{"compound": "initially bare Ru(0001), after adsorbing 15.9 Cl per nm²", "system": "removal of one surface atom as RuCl4(g), 0.76 nm² cell", "method": "RPBE//r2SCAN+rVV10", "remark": "not checked against measurements; a rebuilt layer, which a real surface needn't reach; an upper bound", "removal energy (at the easiest site found, with any ligands taken from the surface) [eV]": -0.46}
{"compound": "OH-terminated a-InGaZnO4 (rearranged) after substitution of F for 3.4 OH per nm²", "system": "removal of one surface atom as ZnF2(g), 1.16 nm² cell", "method": "r2SCAN+rVV10", "remark": "not checked against measurements; an upper bound; one patch of a glass that a learned potential made", "removal energy (at the easiest site found, with any ligands taken from the surface) [eV]": 4.20}